Simulation summary

face-centered cubic Rh, +2.4% [111] uniaxial strain by TM -> electronic density of states near the Fermi level (within about 0.2 eV) 1.362 states/eV per atom, mean magnitude of the group velocity on the Fermi surface 5.831 10⁵ m/s, strain energy 12.25 meV per atom, uniaxial stress (tension positive) 11.61 GPa
Pt2In3 [P-3m1], -3% uniaxial strain along [11-20], other dimensions held by SOGGA -> electronic density of states near the Fermi level (within about 0.2 eV) 0.239 states/eV per atom
PtCoGeSi [P4mm] by MVS -> electronic density of states near the Fermi level (within about 0.2 eV) 0.686 states/eV per atom, mean magnitude of the group velocity on the Fermi surface 2.738 10⁵ m/s
Ir3PdCu2 [No. 99] by BEEF-vdW -> electronic density of states near the Fermi level (within about 0.2 eV) 1.133 states/eV per atom
CoAu5Al2Bi2 [No. 156], lattice parameters set to CoAu5In2Bi2 values by WC (remark: doubtful) -> electronic density of states near the Fermi level (within about 0.2 eV) 0.476 states/eV per atom
ScTaPt4Ga2 [P-6m2], at 9 GPa by r2SCAN -> electronic density of states near the Fermi level (within about 0.2 eV) 0.403 states/eV per atom
CrWPt6 [P-6m2] by HSE06 -> electronic density of states near the Fermi level (within about 0.2 eV) 0.564 states/eV per atom, spin polarization near the Fermi level 23.18 %, maximum local spin moment 3.542 Bohr magnetons
AlB2-type BaGa2 by PBEsol -> electronic density of states near the Fermi level (within about 0.2 eV) 0.671 states/eV per atom, mean magnitude of the group velocity on the Fermi surface 2.986 10⁵ m/s